Calculated properties

Task: estimate the PBE+D3(BJ) result for Mg₂Sn₃O₅ (I4̄m2, No. 119).
Answer: volume 16.8 Å3/atom

Task: estimate the GGA-PBEsol result for Ge3Si3N8 (C2) (-1.5% biaxial strain in the (001) plane) (remark: doubtful).
Answer: hole conductivity effective mass (directional harmonic mean) 1.422 mₑ